Computed values

[PBEsol] Hf3ZrO8 (Pmm2), +3% biaxial strain in the (010) plane: lattice constant a = 3.679 angstrom, lattice parameter b = 6.978 angstrom, lattice parameter c = 5.324 angstrom, mass per unit volume = 9.170 g/cm3, mean nearest-neighbour distance = 2.050 angstrom, minimum first-shell coordination distance d_min of Zr = 2.036 angstrom
[PBEsol] Fe₃Co₂Ni₂ (Cm), +1.5% biaxial strain parallel to (010): distance from Ni to its farthest first-shell neighbor = 2.817 angstrom, strain perpendicular to the (010) plane = -1.099 %
[PET-OMat-S+D3(BJ) (machine-learned potential)] boron nitride, freestanding sheet, biaxial strain ε∥ = +2.4%: minimum optical phonon frequency ω_min at the Γ point (imaginary modes negative) = 794.7 cm-1
[r2SCAN] Au₃TaS₂Te₂ (Cmm2), -0.8% biaxial strain parallel to (010): reciprocal of the direction-averaged inverse hole effective mass = 0.357 m_e, strain energy Es = 0.839 meV/atom, mean in-plane normal stress in the tension-positive convention = -0.605 GPa